Computed values

r2SCAN meta-GGA predicts that NaBaB12 (No. 225) has a smallest principal value of ħω_p of 3.62 eV, a median-to-maximum ratio of the plasma frequencies along the three principal axes of 1, a flat-surface absorptance averaged over the solar spectrum of 63 %, a luminous transmittance in daylight (10 nm film) of 90 %, a Q_LSP (−ε′/ε″) at 633 nm of 0.00 and a R(633 nm) of 8 %.
DFT (PBEsol) predicts that Ti3Si (No. 86) (wavelength: 555, thickness: 10) has a smallest principal value of ħω_p of 1.20 eV, a median-to-maximum ratio of the plasma frequencies along the three principal axes of 0.63, a R(555 nm) of 51 %, a Q_LSP (−ε′/ε″) at 555 nm of 0.00, a CIELAB L* of 77 and an a* (+ red, − green) of 1.
r2SCAN meta-GGA predicts that TmMn2O6 (P-31m) has a smallest principal value of ħω_p of 1.11 eV, a median-to-maximum ratio of the plasma frequencies along the three principal axes of 0.70, a flat-surface absorptance averaged over the solar spectrum of 79 %, a luminous transmittance in daylight (10 nm film) of 85 %, a Q_LSP (−ε′/ε″) at 633 nm of 0.00 and a R(633 nm) of 16 %.
DFT (PBEsol) gives CaF2-type CoSi2 (wavelength: 633, thickness: 10) a smallest principal value of ħω_p of 6.46 eV, a median-to-maximum ratio of the plasma frequencies along the three principal axes of 1, a R(633 nm) of 24 %, a Q_LSP (−ε′/ε″) at 633 nm of 0.00, a CIELAB L* of 62 and an a* (+ red, − green) of -2.
r2SCAN meta-GGA gives NiAs-type ScTe (P63/mmc) (wavelength: 633, thickness: 10) a smallest principal value of ħω_p of 2.66 eV, a median-to-maximum ratio of the plasma frequencies along the three principal axes of 0.68, a photon-energy span of the optically clear window above the lowest-lying plasmon mode of 0.00 eV, a R(633 nm) of 25 %, a Q_LSP (−ε′/ε″) at 633 nm of 0.00 and a CIELAB L* of 53.
r2SCAN meta-GGA gives ZnSc4N3 (P63/mmc) a smallest principal value of ħω_p of 1.25 eV, a median-to-maximum ratio of the plasma frequencies along the three principal axes of 1, a flat-surface absorptance averaged over the solar spectrum of 52 %, a luminous transmittance in daylight (10 nm film) of 63 %, a Q_LSP (−ε′/ε″) at 633 nm of 0.07 and a R(633 nm) of 25 %.
DFT (PBEsol) gives Pd2InAl (P4/mmm) (wavelength: 555, thickness: 200) a smallest principal value of ħω_p of 6.69 eV, a median-to-maximum ratio of the plasma frequencies along the three principal axes of 1, a R(555 nm) of 46 %, a Q_LSP (−ε′/ε″) at 555 nm of 0.07, a CIELAB L* of 73.8 and an a* (+ red, − green) of -2.
r2SCAN meta-GGA gives Sc5GeSe5 (No. 12) a smallest principal value of ħω_p of 2.57 eV, a median-to-maximum ratio of the plasma frequencies along the three principal axes of 0.92, a flat-surface absorptance averaged over the solar spectrum of 66 %, a luminous transmittance in daylight (10 nm film) of 47 %, a Q_LSP (−ε′/ε″) at 633 nm of 0.00 and a R(633 nm) of 31 %.
r2SCAN meta-GGA predicts that IrAl5 (I4/mcm) (wavelength: 633, thickness: 10) has a smallest principal value of ħω_p of 2.46 eV, a median-to-maximum ratio of the plasma frequencies along the three principal axes of 1, a R(633 nm) of 52 %, a Q_LSP (−ε′/ε″) at 633 nm of 0.00, a CIELAB L* of 78 and an a* (+ red, − green) of 0.00.
DFT (PBEsol) predicts that AlNb3N4 (No. 221) (wavelength: 800, thickness: 10) has a smallest principal value of ħω_p of 8.36 eV, a median-to-maximum ratio of the plasma frequencies along the three principal axes of 1, a R(800 nm) of 93 %, a Q_LSP (−ε′/ε″) at 800 nm of 4.31, a CIELAB L* of 95 and an a* (+ red, − green) of -4.
r2SCAN meta-GGA predicts that Y5Ge2O12 (No. 12) has a smallest principal value of ħω_p of 0.65 eV, a median-to-maximum ratio of the plasma frequencies along the three principal axes of 0.53, a flat-surface absorptance averaged over the solar spectrum of 89 %, a luminous transmittance in daylight (200 nm film) of 59 %, a Q_LSP (−ε′/ε″) at 555 nm of 0.00 and a R(555 nm) of 7 %.
DFT (PBEsol) gives Rh13Pt3 (Amm2) (wavelength: 532, thickness: 10) a smallest principal value of ħω_p of 7.07 eV, a median-to-maximum ratio of the plasma frequencies along the three principal axes of 0.99, a R(532 nm) of 81 %, a Q_LSP (−ε′/ε″) at 532 nm of 1.35, a CIELAB L* of 92 and an a* (+ red, − green) of 0.00.